Calculated properties

Formula & Symmetry & System & Method & Remark & Result \\
\hline
cubic O$_3$Y$_2$ & Ia$\bar{3}$ & substitutional aluminum impurity at the yttrium site (Al$_{Y}$), on Y bonded to 6 O at 2.28 Å on average, magnetization 1 μB per cell at charge +1 and 0 μB per cell at charge 0 & HISS & this method missed its lab check & transition level above valence band (+1/0) 1.41 eV; transition level below conduction band (+1/0) 5.01 eV \\
rutile O$_2$Sn & P4$_2$/mnm & substitutional silver impurity at the tin site (Ag$_{Sn}$), charge -1, spin 1, about D2h symmetry, nucleus: O with 3 Sn at 2.04 to 2.08 Å, 4.69 Å from the atom with the most spin, mean of 2 alike & PBEsol on HSE06 geometries & - & isotropic ¹⁷O hyperfine coupling a -9.88 MHz; axial ¹⁷O hyperfine coupling b (A∥ = a + 2b) -1.67 MHz; quadrupole coupling eQVzz/h of ¹⁷O 6.43 MHz; net spin on the atom (in its Voronoi cell) 0.021 electrons \\
diffusion of the pair of substitutional Mn and a vacancy on Ni sites along the Σ5 (310)[001] symmetric tilt grain boundary in CsCl-type NiAl & - & - & PBEsol & not checked against measurements & segregation energy from the same defect in bulk NiAl (negative if bound) -0.58 eV \\
bare CoSi2(111), ending in a Si-Co-Si trilayer & - & ordered monolayer of the thiol C4H10S (R-SH → RS* + ½ H2, R = butyl) & optB88-vdW on rev-vdW-DF2 geometries & this kind of calculation missed its lab check & packing density with the lowest energy per molecule (out of 3.28, 4.1 and 5.47) 3.28 molecules/nm² \\
wurtzite AlN & P6$_3$mc & substitutional zinc impurity at the aluminum site (Zn$_{Al}$), charge +1, spin 1, about Cs symmetry, nucleus: N with 4 Al at 1.88 to 1.91 Å, 2.98 Å from the atom with the most spin, mean of 3 alike & DD-PBE0 on HSE06 geometries & - & isotropic ¹⁴N hyperfine coupling a 0.93 MHz; axial ¹⁴N hyperfine coupling b (A∥ = a + 2b) 1.38 MHz; quadrupole coupling eQVzz/h of ¹⁴N 0.36 MHz; net spin on the atom (in its Voronoi cell) 0.048 electrons \\
bilayer of a-Al$_2$O$_3$ on top of a-In$_3$GaZn$_2$O$_8$ & - & Zn atom (bonded to 2 O at 1.93 to 1.96 Å, 1 Zn at 2.57 Å and 1 Al at 2.64 Å; 1.7 Å from the defect's centre; 0.7 Å into the amorphous In3GaZn2O8 from the interface) at an O vacancy (charge 0; 0.4 Å into the amorphous Al2O3 from the interface) in a stack & PBEsol ΔSCF on HSE06 geometries & atoms' shifts narrowly missed their lab check; one small model of the interface & core-level Zn 2p binding-energy shift (relative to the same atom without the defect) 0.11 eV; initial-state part of the Zn 2p shift (relative to the same atom without the defect) 0.85 eV; final-state (screening) part of the Zn 2p shift (relative to the same atom without the defect) -0.74 eV \\
hydroxylated monoclinic HfO2(-111), with 2.3 terminal OH and 2.3 bridging OH per nm² & - & surface O atom (bonded to 2 H and Hf; donating an H bond to O; 0.1 Å above the adsorbate-free surface's top heavy atom) beside reacted 2,2,6,6-tetramethyl-3,5-heptanedione (enol) (split into C11H19O2 (on Hf) and H (on O)), coverage 0.57 per nm² & r2SCAN+rVV10 & other products may be lower & shortest bond length O-H 0.96 Å; longest bond length O-H 0.99 Å; bond length O-Hf 2.27 Å; hydrogen-bond length from H to its acceptor (donated to O) 1.68 Å \\
rhombohedral BaO$_3$Ti & - & substitutional yttrium impurity at the titanium site (Y$_{Ti}$), each chemical potential set to the energy per atom of the pure element & r2SCAN with HSE06 band edges & not checked against measurements & formation energy with Fermi level in mid gap 0.80 eV; most stable charge with Fermi level in mid gap -1 e \\
Si(111)-F surface with 3.5 nm⁻² of additional adsorbed F on top of one F per top Si atom & - & reaction HF(g) → F(surface) + 1/2 H2(g), 1.15 nm² surface cell & rev-vdW-DF2//r2SCAN+rVV10 & r2SCAN+rVV10 missed its lab check on metals; a rebuilt layer, which a real surface needn't reach & mean reaction energy (from zero up to this coverage) -0.91 eV \\
dissociation of adsorbed CHCCHCHCHC into adsorbed CCHCHCHCC and H on the Al/Ru-terminated RuAl(110) surface & - & - & r2SCAN+rVV10//rev-vdW-DF2 & the same calculation in rev-vdW-DF2 missed its lab check; the slab's lower magnetic state isn't used & activation barrier from the adsorbed reactant 1.00 eV \\
heavily magnesium-doped GaSb (F-43m, 1.1×10²¹ dopant atoms/cm³ on 6.25% of the gallium sites) & - & neutral dopant repeated periodically, cell clamped at the dopant-free r2SCAN+rVV10 lattice, SO coupling ignored & LAK on r2SCAN geometries & not checked against measurements & number of free holes per dopant 1 \\
polar o-HfO$_2$ co-doped on the cation sublattice with Mg (3.12%) and Mo (3.12%) & - & zero external stress, one special quasi-random Hf$_{30}$MgMoO$_{64}$ cell, domain-wall-free switching with interchange of the spacer and polar layers & r2SCAN+rVV10 & - & mean travel of the anions relative to the cations 0.561 Å; effective charge of an anion over its travel -1.96 e \\
reactant complex of the gas-phase protolysis TaH2(CH3O)Cp2 + CH3OH → TaH(CH3O)2Cp2 + H2 & - & multiplicity = 1 & PW6B95-D3(BJ)//ωB97X-D3(BJ) & not checked against measurements & enthalpy at 298 K relative to the separated reactants -43.2 kJ/mol \\
gas-phase dissociative electron attachment e⁻ + SeMe(OtBu) → Se(OtBu) + CH3⁻ & - & - & r2SCAN-D4//ωB97X-D3(BJ) & not checked against measurements & thermochemical threshold energy at 0 K 2.43 eV \\
H*-assisted removal of one ligand from Mo(acac)2* as Hacac* to leave Mo(acac)* on Mo(111) & - & Hacac: acetylacetone (enol), acac: acetylacetonate & optB88-vdW//rev-vdW-DF2 & the same calculation in rev-vdW-DF2 missed its lab check; a much lower path may exist; only an estimate, as no saddle converged & activation barrier from the separately adsorbed reactants 4.12 eV \\
reaction RuO(EtCp)* → RuO* + (EtCp)* on Ru(10-11) & - & - & harmonic transition-state theory on r2SCAN+rVV10//rev-vdW-DF2 & the same calculation in rev-vdW-DF2 missed its lab check on barriers; DFT didn't follow the whole path & log10 of the forward rate constant in s⁻¹ (200 °C) -0.1; log10 of the forward rate constant in s⁻¹ (300 °C) 1.9; log10 of the forward rate constant in s⁻¹ (400 °C) 3.4; log10 of the backward rate constant in s⁻¹ (300 °C, per site at unit coverages) -1.9 \\